Simulation summary

When the first TS of the aqueous WO₂(OH)-OWO₂OH + HBr reaction (W-O bond breaking, cluster model of WO₃) (3 further explicit waters, etchant at 1 mol/L, its parts already together, a path on which the metal first binds the new group; at this point: W-Br forms) is calculated with B3LYP-D4/C-PCM, the W-O distance (bond to the leaving group) is 1.837 Å, the W-Br distance (forming bond) is 3.449 Å and the angle between the forming bond and the bond to the leaving group is 75 degrees.